Computed values

## vacuum-separated ZrO2 (011) slab containing 8 cation layers and constructed from the monoclinic structure (space group P21/c), bare 1×2 slab
r2SCAN+rVV10 results
remark: this method missed its lab check
interlayer relaxation between cation layers 1 and 2 relative to the bulk (numbered from the surface, averaged over both faces): -17.1 %
interlayer relaxation between cation layers 2 and 3 relative to the bulk (numbered from the surface, averaged over both faces): 6.0 %
interlayer relaxation between cation layers 3 and 4 relative to the bulk (numbered from the surface, averaged over both faces): -3.5 %
interlayer relaxation between cation layers 4 and 5 relative to the bulk (numbered from the surface, averaged over both faces): 1.8 %